Calculated properties

At the LDA level, BiBaS2F [P4/nmm, No. 129] shows a hole effective mass (harmonic mean over directions) of 0.291 m0.